First-principles data

Within GGA-PBEsol, polar orthorhombic (space group No. 29) Hf0.5Zr0.5O2 co-substituted with Al (6.25% of cation sites) and Sc (6.25% of cation sites) plus compensating O-site vacancies (3.12% of O sites) (zero external stress, single Hf14Zr14Al2Sc2O62 SQS cell, concerted ferroelectric switching via tetragonal geometry) (remark: not checked against measurements; a more distorted form of the stress-free polar phase is lower; probably an upper bound) is found to have a ΔE_sw (switching barrier) of 48.8 meV per formula unit.
rutile TiO2 with 2 Al_Ti and 1 V_O per 8-f.u. cell (most stable of the arrangements considered, (101) epilayer, 50% of the pseudomorphic strain on SnO2, symmetry P1, ideal rutile lattice directions) was studied in GGA-PBEsol (remark: not checked against measurements; undoped rutile TiO2 comes out much too soft; includes local shifts around the defects), where its average polar shift of Ti in the a direction equals 0.066 angstrom, its mean polar displacement Δ_Ti along b equals 0.060 angstrom and its average Ti polar off-centering along c equals 0.049 angstrom.
An O atom (bonded to 2 In and 1 Ga; 3.33 Å from the defect) at an O vacancy (charge 0; the missing O was bonded to 2 In and 1 Ga; nearest metals Ga at 1.5 Å, In at 1.7 Å, In at 2.7 Å, Ga at 3.1 Å and Ga at 3.2 Å) in amorphous InGaO_x (In/Ga = 1/1) was studied in r²SCAN (remark: such values missed their lab check; a learned potential made the glass), where its ¹⁷O C_Q equals -2.88 MHz and its EFG asymmetry parameter η equals 0.60.
Within HISS, interstitial O2 in an amorphous In–Ga–Zn oxide with atomic ratio In:Ga:Zn = 10:1:1 (void-adjacent site where it sits as triplet O2 in charge state 0, neither O bonded to a metal, E_F at the CBM, relative to O2 gas) (remark: a learned potential made the glass; not checked against measurements, and a related check on crystals missed; without dispersion; one site in one model; includes a lasting rearrangement of the glass) is found to have an E_f (q = -2) of -0.42 eV.
wurtzite GaN doped with 33.3% In on the cation sites (ε = +2% (biaxial), (0001) film, Ga32In16N48 SQS supercell, collective wurtzite-to-wurtzite inversion via the layered-hexagonal geometry) was studied in DFT-LDA (remark: not checked against measurements), where its ΔE_sw (switching barrier) equals 428.5 meV per formula unit, its reaction energy of polarization switching, E_final − E_initial, without dopant rearrangement equals 0.2 meV per formula unit and its c-axis spontaneous polarization, half the polarization change on switching equals 118.6 μC/cm2.
Within ωB97M-V//ωB97X-D3(BJ), the gas-phase bond fission of SiH2ClBr yielding SiH2Br + Cl (remark: not checked against measurements) is found to have a BDE at 0 K of 4.72 eV.
An In atom (neighbours O at 2.05, 2.08, 2.15, 2.17 and 2.25 Å; nearest metal Ga at 3.01 Å; 2.56 Å from the defect) at interstitial H (charge +1; as a hydroxyl; nearest metals In at 2.5 Å, In at 2.6 Å, Ga at 2.6 Å, In at 2.6 Å and In at 2.7 Å) in amorphous In-Ga oxide (In:Ga = 2:1) was studied in r2SCAN ΔSCF (remark: not checked against measurements; a learned potential made the glass; without the cell's charged background, about 0.2 eV higher per unit of positive charge), where its In 3d chemical shift in binding energy, referenced to the average of all In sites in the defect-free film equals 0.33 eV.
Interstitial Mo in Pb2ZrTiO6 (R3m) was studied in r2SCAN with HSE06 band edges (remark: a lower state may be missing; less sure for a partly filled d or f shell; the host's gap is unsure), where its (3+/2+) charge transition level above the VBM equals 2.42 eV, its (3+/2+) charge transition level below the CBM equals 1.46 eV, its (2+/1+) charge transition level above the VBM equals 2.68 eV, its (2+/1+) charge transition level below the CBM equals 1.20 eV, its (1+/0) charge transition level above the VBM equals 3.06 eV and its (1+/0) charge transition level below the CBM equals 0.82 eV.
Within r2SCAN ΔSCF on r2SCAN+rVV10 geometries, a C atom (bonded to H and 2 C; C-C 1.37 to 1.44 Å) of intact adsorbed pyrrole on surface of dried amorphous SiO2, with exposed Si atoms under strain and 1.4 free OH per square nanometre (θ = 0.69 nm⁻²) (remark: not checked against measurements; one small patch, and a learned potential made the glass; the surface is metastable, as it has a lower form; less sure, as electrons probably drifted into a level that the hole pulls down) is found to have a core-level C 1s binding-energy shift (relative to C bonded to H and 2 C in gaseous pyrrole) of 1.69 eV and a final-state (screening) part of the C 1s shift (relative to C bonded to H and 2 C in gaseous pyrrole) of -1.08 eV.
CO2(ads) → CO(ads) + O(ads) on the Mo(321) surface was studied in r2SCAN+rVV10//rev-vdW-DF2 (remark: not checked against measurements), where its reaction energy with each species adsorbed separately equals -1.28 eV.
Within a collision-limit estimate on ωB97M-V//PBE0-D3(BJ), the gas-phase reaction InH3(SMe2) → InH3 + Me2S (remark: not checked against measurements) is found to have a log10 of the upper-bound first-order rate constant (s⁻¹) in the high-pressure limit at 200 °C of 9.5, a log10 of the upper-bound first-order rate constant (s⁻¹) in the high-pressure limit at 300 °C of 10.7 and a log10 of the upper-bound first-order rate constant (s⁻¹) in the high-pressure limit at 400 °C of 11.5.
Within rev-vdW-DF2, the reaction Si3H8* → SiH3SiH2* + SiH3* on Si-terminated hexagonal MoSi2(10-11) (remark: this method missed its lab check; a lower path, on which other bonds change too, may exist; further bonds break past the saddle) is found to have an E_TS − E_IS, with the adsorbed reactant as initial state of 1.07 eV and an energy of the activated complex relative to the reactant in the gas phase of 0.55 eV.